Computed values

1. SnSSe (S-Sn-Se from the top) on ZrSe2 halfway between AbC AcB and AbC BaC stacking, stacking notation starts at the bottom, capitals mark anions, common in-plane lattice imposed on the layers: optB86b-vdW (remark: not checked against measurements; sensitive to the choice of valence shells) total energy minus that of the AbC AcB-stacked structure 24.12 meV per unit cell, interlayer distance between facing atomic planes 3.149 angstrom
2. bilayer with ZrS2 below and ZrSSe above, AbC BaC stacking, ZrSSe layered S-Zr-Se from the bottom, stacking notation starts at the bottom, capitals mark anions, common in-plane lattice imposed on the layers: r2SCAN+rVV10 (remark: not checked against measurements) total energy minus that of the AbC AcB-stacked structure -0.81 meV per unit cell, interlayer distance between facing atomic planes 3.067 angstrom, ΔV (top vacuum − bottom vacuum) -68.1 mV, interlayer shear mode frequency in the rigid-layer approximation 15.5 cm^-1, layer-breathing mode (LBM) frequency for rigid layers 36.3 cm^-1, interlayer electron transfer (bottom to top) 0.31 ×10¹² cm⁻²
3. van der Waals heterobilayer of MgBr2 on HfSe2, antiparallel, with an interlayer shift halfway between AbC AcB and AbC BaC stacking, stacking notation starts at the bottom, capitals mark anions, common in-plane lattice imposed on the layers: rev-vdW-DF2 (remark: not checked against measurements; sensitive to the choice of valence shells) total energy minus that of the AbC AcB-stacked structure 15.64 meV per unit cell, interlayer distance between facing atomic planes 3.315 angstrom
4. a bilayer of PtSSe (S-Pt-Se from the bottom) on ZrS2 in AbC CbA stacking, sites lettered from the bottom, anions in capitals, strained to a common lattice: HSE06-D3(BJ) on r2SCAN+rVV10 geometries (remark: not checked against measurements; sensitive to the layer spacing, which this method didn't relax) total energy minus that of the AbC AcB-stacked structure 128.33 meV per unit cell
5. AbC CbA-stacked antiparallel heterobilayer of MgCl2 (top) and PtS2 (bottom), stacking notation starts at the bottom, capitals mark anions, common in-plane lattice imposed on the layers: rev-vdW-DF2 (remark: not checked against measurements) total energy minus that of the AbC AcB-stacked structure 55.70 meV per unit cell, interlayer distance between facing atomic planes 3.649 angstrom, ΔV (top vacuum − bottom vacuum) 87.6 mV
6. a bilayer of SnSSe (S-Sn-Se from the bottom) in AbC CbA stacking, sites lettered from the bottom, anions in capitals: optB86b-vdW (remark: not checked against measurements; sensitive to the choice of valence shells) total energy minus that of the AbC AcB-stacked structure 88.24 meV per unit cell, interlayer distance between facing atomic planes 3.744 angstrom
7. MgBr2 (top)/ZrSe2 (bottom) bilayer with antiparallel alignment and AbC BaC stacking, stacking notation starts at the bottom, capitals mark anions, common in-plane lattice imposed on the layers: rev-vdW-DF2 (remark: not checked against measurements; sensitive to the choice of valence shells) total energy minus that of the AbC AcB-stacked structure 9.60 meV per unit cell, interlayer distance between facing atomic planes 3.236 angstrom
8. vertically stacked bilayer of SnSSe over SnS2 (SnSSe ordered Se-Sn-S from below) in AbC CbA stacking, stacking notation starts at the bottom, capitals mark anions, common in-plane lattice imposed on the layers: optB86b-vdW (remark: not checked against measurements; sensitive to the choice of valence shells) total energy minus that of the AbC AcB-stacked structure 87.62 meV per unit cell, interlayer distance between facing atomic planes 3.747 angstrom
9. antiparallel bilayer of CdI2-type ZnBr2 on HfSe2 in AbC CbA stacking, stacking notation starts at the bottom, capitals mark anions, common in-plane lattice imposed on the layers: DFT (LDA) (remark: not checked against measurements) total energy minus that of the AbC AcB-stacked structure 57.27 meV per unit cell, interlayer distance between facing atomic planes 3.654 angstrom, ΔV (top vacuum − bottom vacuum) 132.9 mV
10. bilayer with HfS2 below and HfSSe above, AbC BaC stacking, HfSSe layered Se-Hf-S from the bottom, stacking notation starts at the bottom, capitals mark anions, common in-plane lattice imposed on the layers: DFT (LDA) (remark: not checked against measurements) total energy minus that of the AbC AcB-stacked structure 4.55 meV per unit cell, interlayer distance between facing atomic planes 2.942 angstrom, ΔV (top vacuum − bottom vacuum) -63.3 mV, interlayer shear mode frequency in the rigid-layer approximation 12.7 cm^-1, layer-breathing mode (LBM) frequency for rigid layers 31.1 cm^-1
11. antiparallel bilayer of CdI2-type ZnBr2 on PtSe2 midway between AbC AcB and AbC BaC stacking, stacking notation starts at the bottom, capitals mark anions, common in-plane lattice imposed on the layers: optB86b-vdW (remark: not checked against measurements; sensitive to the choice of valence shells) total energy minus that of the AbC AcB-stacked structure 12.09 meV per unit cell, interlayer distance between facing atomic planes 3.273 angstrom
12. antiparallel bilayer of CdCl2 on SnSe2 with its upper layer shifted 5/6 of the cell's long diagonal from AbC CbA stacking, in-plane positions lettered from the bottom up, anions as capitals, layers strained to match, AbC AcB corresponds to 1/3: r2SCAN+rVV10 (remark: not checked against measurements) total energy minus that of the AbC AcB-stacked structure 41.12 meV per unit cell, interlayer distance between facing atomic planes 3.520 angstrom, ΔV (top vacuum − bottom vacuum) 44.9 mV
13. a bilayer of PtSSe (S-Pt-Se from the bottom) on HfS2 in AbC BaC stacking, sites lettered from the bottom, anions in capitals, strained to a common lattice: HSE06-D3(BJ) on r2SCAN+rVV10 geometries (remark: not checked against measurements; sensitive to the layer spacing, which this method didn't relax) total energy minus that of the AbC AcB-stacked structure 6.65 meV per unit cell
14. heterobilayer of PtSSe atop PtSe2 obtained from AbC CbA stacking by shifting the upper layer 5/12 of the cell's long diagonal, Se-Pt-S from the bottom, in-plane positions lettered from the bottom up, anions as capitals, layers strained to match, AbC AcB corresponds to 1/3: r2SCAN+rVV10 (remark: not checked against measurements) total energy minus that of the AbC AcB-stacked structure 12.92 meV per unit cell, interlayer distance between facing atomic planes 3.119 angstrom, ΔV (top vacuum − bottom vacuum) -659.2 mV
15. antiparallel-stacked bilayer MgI2 (AbC CbA), stacking notation starts at the bottom, capitals mark anions: DFT (LDA) (remark: not checked against measurements) total energy minus that of the AbC AcB-stacked structure 56.35 meV per unit cell, interlayer distance between facing atomic planes 4.109 angstrom
16. a bilayer of BiTeI (Te-Bi-I from the bottom) midway between AbC AcB and AbC BaC stacking, sites lettered from the bottom, anions in capitals: DFT (LDA) (remark: not checked against measurements) total energy minus that of the AbC AcB-stacked structure 22.05 meV per unit cell, interlayer distance between facing atomic planes 3.190 angstrom, ΔV (top vacuum − bottom vacuum) -632.3 mV